Simulation summary

We ran PBEsol on As on the S site in Ti2N2S (P63/mmc) (1 in 6) and found that its mean density of states in a window of roughly ±0.4 eV centred on EF is 0.161 states/eV per atom. We ran HSE06 on the (100) surface of Cs2UO4 (I4/mmm) (8.7 Å film) and found that its calculated direct band gap is 3.446 eV. When Hf4AuS8 (F-43m) is calculated with PET-OMat-S (machine-learned potential), the E_f is -1.38 eV atom⁻¹. We ran PBEsol+DMFT on Ti5Ge3O (P63/mcm) and found that its largest long-lived d-shell local moment in the paramagnetic state is 0.155 μ_B and its maximum instantaneous local moment of a d shell is 1.644 μ_B. When the (110) surface of TiVAl2 (P4/mmm) (9.6 Å film) is calculated with WC, the mean density of states in a window of roughly ±0.2 eV centred on EF is 0.817 states/eV per atom. When the (110) surface of Pt3Sn2 (Pnma) (8.9 Å film) is calculated with r²SCAN, the average distance from each atom to its closest neighbor is 2.642 angstrom, the vertical distance between the film's topmost and bottommost nuclei is 7.390 angstrom and the separation of the closest pair of atoms is 2.585 angstrom. We ran LDA on the (100) surface of TiIrCoGe (I-4m2) (9.6 Å film) and found that its calculated Eg is 0.00 eV. We ran HSE06 on the (001) surface of Au2Cu (I4/mmm) (5.5 Å film) (remark: doubtful: it includes the strain energy of another functional's geometry) and found that its γ_surf is 0.77 J m⁻². When LaPtGe2 (P21/m) is calculated with PET-MAD-S 1.6 (machine-learned potential), the volume is 21.2 Å3/atom. We ran LDA on the (110) surface of MgIr4 (I4/m) (12.9 Å film) and found that its vacuum work function is 5.13 eV. We ran PET-MAD-S 1.6 (machine-learned potential) on Ge10SnSi3C2 (Cm) and found that its E_f is 0.28 eV atom⁻¹. When Mg7BeC16 (Immm) (far pair) is calculated with PBEsol, the pair interaction energy (negative = attractive) is 1.457 eV. We ran r²SCAN+SOC on the (010) surface of Pd13Si2 (P-1) (12.0 Å film) and found that its mean density of states in a window of roughly ±0.2 eV centred on EF is 0.673 states/eV per atom. We ran MACE-MPA-0 (machine-learned potential) on the (100) surface of KPdH (Cmcm) (13.6 Å film) and found that its γ_surf is 0.31 J m⁻². We ran PBEsol on the (100) surface of Ni3Cu2Ga (Cmmm) (7.3 Å film) and found that its mean density of states in a window of roughly ±0.2 eV centred on EF is 0.756 states/eV per atom. We ran PBEsol on SrAg2GeSi (I4mm) and found that its E_f is -0.37 eV atom⁻¹.